First-principles data

## tetragonal SrRh$_{2}$SiGe [I4mm]
r2SCAN results
density: 7.073 g/cm³
mean distance to the nearest neighbour: 2.563 Å
lattice constant a: 4.152 Å
lattice constant c: 10.73 Å
shortest distance from Rh to another atom: 2.366 Å

## tetragonal OsIn$_{3}$ [P4$_{2}$/mnm]
PBEsol results
lowest optical phonon at the zone centre (negative if imaginary): 48.58 cm⁻¹

## monoclinic Cu$_{2}$SiTe$_{3}$ [Cc]
r2SCAN results
formation energy: -0.1 eV/atom

## trigonal Nb$_{2}$MoSe$_{4}$Te$_{2}$ [P3m1]
r2SCAN results
net magnetic moment: 0.2 μB/atom